First-principles data

At the BLYP level, the (001) α-ZrSi surface (space group Pnma, no. 62) (thickness t = 7.9 Å) shows a work function of 3.18 eV.

At the DFT-PBE level, a sheet of Fe2PCl (space group P4mm) (2 layers) (remark: doubtful) shows a work function of 4.14 eV.

According to DFT (LDA), a neutral Tl vacancy in a sheet of Tl2O (36-atom cell) has a work function of 4.89 eV.

At the DFT (LDA) level, a two-dimensional (2D) nanosheet of 1T-TiSe2 (space group P-3m1, no. 164) (4-layer) shows a work function of 5.51 eV.